Simulation summary

At the r²SCAN+rVV10 level, amorphous 38.8Ta$_2$O$_5$-45TiO$_2$-16.3Al$_2$O$_3$ (mol%) (remark: a learned potential made the glass) shows a κ$_{min}$ (Cahill-Pohl, 300 K) of 0.90 W m⁻¹ K⁻¹, a high-temperature k$_{min}$ from the Cahill model of 1.0 W m⁻¹ K⁻¹, a compressional wave velocity of 4.70 km/s and a transverse acoustic velocity of 2.57 km/s.
According to r²SCAN+rVV10, amorphous 54.8ZnO-19Ga$_2$O$_3$-26.2SnO$_2$ (mol%) (remark: a learned potential made the glass) has a κ$_{min}$ (Cahill-Pohl, 300 K) of 0.98 W m⁻¹ K⁻¹, a high-temperature k$_{min}$ from the Cahill model of 1.1 W m⁻¹ K⁻¹, a compressional wave velocity of 5.19 km/s and a transverse acoustic velocity of 2.64 km/s.